Computed values

Formula	Symmetry	Case	Method	Remark	Result
BiLiMg	F-43m	-	PET-OMat-S (machine-learned potential)	-	E_form -0.3 eV per atom
TiPI	P3m1	two-dimensional crystal, 1 layer	DFT-LDA	doubtful	ionisation energy 4.7 eV
sodium rhenate(VII)	I41/a	(001) slab, 11.5 Å film	HSE06@PBE	-	calculated direct band gap 5.171 eV
Mo2MnMgN4	P-3m1	carbon substituting for nitrogen (C(N)) (next to 3 Mn and 3 Mo), 6.25% C	r²SCAN	-	N(E) within ~0.4 eV of EF 0.176 states/eV per atom; spin polarisation near the Fermi level -6.31 %; total spin moment ms of the cell 18.8 Bohr magnetons; largest on-site spin moment 3.969 Bohr magnetons
zinc silicon nitride	R3m	-	GGA-PBE	-	E_form -0.5 eV per atom
SnGeSi	Ima2	(100) surface, 4.1 Å film, hydrogen-capped	r²SCAN	-	ionisation energy 5.1 eV
Sn2TaS5Se	P3m1	iodine substituting for sulfur (I(S)) (site 4 of 5), 1 in 20	PBE+D3(BJ)	-	substitutional energy 0.2 eV
CdZnSn2O6	R3	Cr substituting for Sn (site 1 of 2), 1 in 8	GGA-PBEsol	-	total spin moment ms of the cell 1.999 Bohr magnetons; largest on-site spin moment 1.927 Bohr magnetons
Zn3Cd2MgO6	R3	-	SevenNet-0 (machine-learned potential)	-	Hill-averaged shear modulus GH 31.11 GPa; Young's modulus (Voigt–Reuss–Hill average) 85.41 GPa; highest zone-center phonon frequency of the computed cell 528.7 cm⁻¹; ΔH_mix relative to MgZnO2 (P3m1) and CdZnO2 (P3m1) -0.044 meV/atom; Voigt-Reuss-Hill Poisson ratio ν_VRH 0.372; longitudinal wave velocity of the polycrystalline aggregate 5.316 km s⁻¹
AlInCuO4	R3m	neutral aluminum on the copper site (Al(Cu)), 28-atom cell	GGA-PBEsol	-	mean outward displacement of first-shell atoms from the defect site -0.100 Å; largest displacement of a host atom 0.202 Å
SiGe3N4O2	P1	sulfur substituting for nitrogen (S(N)) (site 2 of 4), 1 in 12	PET-OMat-S+D3(BJ) (machine-learned potential)	-	substitutional energy 1.9 eV
Al3InGa2As6	P1	-	r²SCAN	-	mean separation ⟨d⟩ between aluminum and its 4 closest neighbors 2.463 Å